DFT results

Calculations on Ge4SSe2Te in Pm with DFT-LDA yield a hole mass (harmonic mean over directions) of 0.259 m_e.

Calculations on Ga5AlAs6 in Cm (+0.8% uniaxial strain along [001]) with GGA-PBEsol yield a hole mass (harmonic mean over directions) of 0.083 m_e, an energy relative to the unstrained cell of 0.471 meV/atom and a uniaxial stress, positive in tension of 0.857 GPa.

With WC, we obtain for beryllium carbide in Fm-3m, cubic (uniaxial strain ε = -1.5% along [111]) a hole mass (harmonic mean over directions) of 0.312 m_e.

Calculations on ordered Sc0.5Ga0.5N in R-3m, rhombohedral (uniaxial strain ε = -1.5% along [11-20]) with GGA-PBEsol yield a hole mass (harmonic mean over directions) of 0.649 m_e, an energy relative to the unstrained cell of 2.314 meV/atom and a uniaxial stress, positive in tension of -4.817 GPa.

Calculations on marcasite-type iron diphosphide with WC (remark: doubtful) yield a hole mass (harmonic mean over directions) of 3.190 m_e.

With GGA-PBEsol, we obtain for Sr3ZnHF7 in Amm2, orthorhombic a hole mass (harmonic mean over directions) of 2.309 m_e.

Calculations on Si8CGe7 in C2, monoclinic (ε_biax = +1.5% in the (001) plane) with GLLB-SC yield a hole mass (harmonic mean over directions) of 0.197 m_e.

With optB88-vdW, we obtain for SnHfO3 in R-3, rhombohedral a hole mass (harmonic mean over directions) of 0.608 m_e.

Calculations on ordered Ge0.25Si0.75O2 in C2, monoclinic (ε_biax = +1.6% in the (001) plane) with DFT-LDA yield a hole mass (harmonic mean over directions) of 2.345 m_e, an energy relative to the unstrained cell of 0.821 meV/atom and a mean in-plane stress, positive in tension of 0.763 GPa.

Calculations on Al3PAs2 in Imm2, orthorhombic (-1.5% [010] uniaxial strain, lateral dimensions fixed) with GGA-PBEsol yield a hole mass (harmonic mean over directions) of 0.279 m_e, an energy relative to the unstrained cell of 2.349 meV/atom and a uniaxial stress, positive in tension of -2.199 GPa.

With WC, we obtain for InGa4YN6 in P3m1, trigonal (ε_biax = -1.5% in the (0001) plane) a hole mass (harmonic mean over directions) of 0.582 m_e.

With GLLB-SC, we obtain for wurtzite zinc selenide in P6_3mc, hexagonal a hole mass (harmonic mean over directions) of 0.288 m_e. Measurements on ZnSe (zincblende, F-43m) find a hole mass of 0.6 m_e (300 K).